First-principles data

formula & system & functional & remark & result \\
\hline
unsupported (111) nanosheet comprising 3 cationic layers of m-HfO$_2$ (P21/c) & bare & r2SCAN+rVV10 & not checked against measurements & γ$_{surf}$ (mean of both faces) 1.71 J/m2; E$_{rel}$ (reference: bulk monoclinic P21/c) 861.9 meV per cation; absolute value of the vacuum-level discontinuity across the film 0.00 eV \\
a free-standing (100) film of 8 cation layers cut from tetragonal (P42/nmc) ZrO2 & indexed on a 3.6 × 3.6 × 5.2 Å cell, with 1 NH3 taken up on each face per 37 Å² cell & PBEsol on r2SCAN+rVV10 geometries & not checked against measurements; it may have no barrier to the lower form; only metastable & γ$_{surf}$ (mean of both faces, relative to the crystal and free NH3 at 0 K) 0.97 J/m2; energy with respect to the bulk monoclinic (P21/c) phase and isolated NH$_3$ at 0 K 362.1 meV per cation \\
substrate-free Hf$_{0.5}$Zr$_{0.5}$O$_2$ film with a thickness of 5 cation layers, cut parallel to the (111) plane of the polar Pca21 crystal & polar axis c, Hf and Zr in alternate planes, with 1 × (Cl⁻ added on the positive face and H⁺ added on the negative face) per 45 Å² cell & r2SCAN+rVV10 & not checked against measurements & γ$_{surf}$ (mean of both faces, relative to the crystal and free HCl at 0 K) 1.16 J/m2; energy with respect to the bulk monoclinic (P21/c) phase and isolated HCl at 0 K 368.4 meV per cation; energy of the parent bulk crystal relative to the bulk monoclinic (P21/c) phase 38.7 meV per cation; reaction energy relative to the bare film per pair of charges added to the surfaces, with uptake of HCl (negative if favorable) -2.825 eV \\